Simulation summary

missing O atom with N added, near the boundary of amorphous HfO2 on amorphous SiO2, 2.7 Å into the a-HfO2 from interface 1 by TASK (remark: one site in one model; the glass itself may hold the carrier; the defect moves or rebonds away from this site; includes a wider rearrangement of the stack; the same calculation in HSE06 missed its lab check) => (+4/+3) charge transition level above the VBM of amorphous HfO2 0.57 eV
missing O atom with H added, near the boundary of amorphous HfO2 on amorphous Al2O3, 0.1 Å into the a-Al2O3 from interface 1 by TASK (remark: one site in one model; a metastable level in HSE06; the same calculation in HSE06 missed its lab check) => (0/-1) charge transition level above the VBM of amorphous HfO2 4.12 eV